## amorphous In-Ga oxide (In:Ga = 1:5), O atom (bonded to 3 Ga at 1.88 to 1.90 Å) (the higher in coupling of 2 such), defect-free, quenched sample 7
LAK on r2SCAN geometries results
remark: such values missed their lab check; a learned potential made the glass
C_Q(¹⁷O): 6.18 MHz